Computed values

Compound; Space group; Case; Functional; Remark; Energy of substitution [eV]
GeSb2SeTe3; -; I(Se) in a sheet, on 1 of 4 sublattice sites; PBE; doubtful: it includes the strain energy of another functional's geometry; -0.10
GaScGeSiO7; P1, No. 1; Sn(Ge), on 1 of 4 sublattice sites; PBEsol; doubtful: this method may have relaxed the cell to another structure than the given one; 0.76
scheelite-type BaWO4; I41/a; Pb substituting for Ba, 1 in 4; LDA; doubtful: it includes the strain energy of another functional's geometry; 4.66
TiCu3NaSe4; P-43m, No. 215; Mg(Na), on 1 of 4 sublattice sites; PET-OMat-S (machine-learned potential); -; 0.61
HfWS2Te2; P-6m2, No. 187; As(Te), on 1 of 8 sublattice sites; LDA; doubtful: it includes the strain energy of another functional's geometry; 0.60
YSc2N3; C2/m; C substituting for N (site 3 of 4), 1 in 12; PBE; -; 3.65
Al3As2Sb; P3m1, No. 156; Ge(Sb), on 1 of 4 sublattice sites; PBE; doubtful: it includes the strain energy of another functional's geometry; 0.61
CdTe (cadmium telluride); Imm2, No. 44; As(Te), +1% biaxial strain in the (110) plane, 1/16 doping; PBEsol; -; 1.39